DFT results

Compound, System, Theory, Remark, Result
HCN adsorbed on Al/Cu-terminated η2-CuAl(001) (axes b < c < a), -, detailed balance with unit sticking on optB88-vdW//rev-vdW-DF2, the same calculation in rev-vdW-DF2 missed its lab check on binding energies, log₁₀ of the desorption rate coefficient in s⁻¹ at 200 °C 1.0; log₁₀ of the desorption rate coefficient in s⁻¹ at 300 °C 3.7; log₁₀ of the desorption rate coefficient in s⁻¹ at 400 °C 5.6
Al(N(CH3)2)2Cp adsorbed on Al/Ru-terminated RuAl(110), -, detailed balance with unit sticking on rev-vdW-DF2, "this method missed its lab check on binding energies; an adsorbate's ring lies on the surface, and has nearly left its metal", log₁₀ of the desorption rate coefficient in s⁻¹ at 200 °C -21.2; log₁₀ of the desorption rate coefficient in s⁻¹ at 300 °C -13.6; log₁₀ of the desorption rate coefficient in s⁻¹ at 400 °C -8.3
AlI adsorbed on the Al/Cu-terminated (101) surface of θ-CuAl2, -, detailed balance with unit sticking on RPBE//rev-vdW-DF2, the same calculation in rev-vdW-DF2 missed its lab check on binding energies, log₁₀ of the desorption rate coefficient in s⁻¹ at 200 °C -1.8; log₁₀ of the desorption rate coefficient in s⁻¹ at 300 °C 1.3; log₁₀ of the desorption rate coefficient in s⁻¹ at 400 °C 3.4
C2H2 adsorbed on Al-terminated D023-ZrAl3(110), -, detailed balance with unit sticking on optB88-vdW//rev-vdW-DF2, the same calculation in rev-vdW-DF2 missed its lab check on binding energies, log₁₀ of the desorption rate coefficient in s⁻¹ at 200 °C -8.7; log₁₀ of the desorption rate coefficient in s⁻¹ at 300 °C -4.2; log₁₀ of the desorption rate coefficient in s⁻¹ at 400 °C -1.0
Al(N(CH3)2)2(Me-amd) adsorbed on Al/Rh-terminated RhAl(110), "Me-amd: N,N'-dimethylacetamidinate", detailed balance with unit sticking on rev-vdW-DF2, this method missed its lab check on binding energies, log₁₀ of the desorption rate coefficient in s⁻¹ at 300 °C 1.1
CH3C(CH3)NH adsorbed on the Al-terminated NiAl(100) surface, -, detailed balance with unit sticking on rev-vdW-DF2, this method missed its lab check on binding energies, log₁₀ of the desorption rate coefficient in s⁻¹ at 200 °C -7.4; log₁₀ of the desorption rate coefficient in s⁻¹ at 300 °C -2.9; log₁₀ of the desorption rate coefficient in s⁻¹ at 400 °C 0.3
Al(CH3)Cl2_ads on cobalt (0001), -, detailed balance with unit sticking on optB88-vdW//rev-vdW-DF2, "the same calculation in rev-vdW-DF2 missed its lab check on binding energies; a bond is so stretched that an adsorbate may be little more than its pieces; some starts fell apart, so it may be short-lived", log₁₀ of the desorption rate coefficient in s⁻¹ at 200 °C -1.7; log₁₀ of the desorption rate coefficient in s⁻¹ at 300 °C 1.5; log₁₀ of the desorption rate coefficient in s⁻¹ at 400 °C 3.6
chd adsorbed on Pt(111), "chd: 1,3-cyclohexadiene", detailed balance with unit sticking on optB88-vdW//rev-vdW-DF2, the same calculation in rev-vdW-DF2 missed its lab check on binding energies, log₁₀ of the desorption rate coefficient in s⁻¹ at 200 °C -5.5; log₁₀ of the desorption rate coefficient in s⁻¹ at 300 °C -1.3; log₁₀ of the desorption rate coefficient in s⁻¹ at 400 °C 1.6